Calculated properties

[DFT-PBEsol] HgAg2GeS4 (I-4): formation energy from the elements = -0.25 eV atom⁻¹
[DFT-r2SCAN] Zn4Pt4RhIr3Sc4 (P-43m): density of states within about 0.4 eV of the Fermi energy = 0.352 states/eV per atom, energy relative to the composition-weighted average of ScRhPtZn and ScIrPtZn in their F-43m forms = -0.360 meV/atom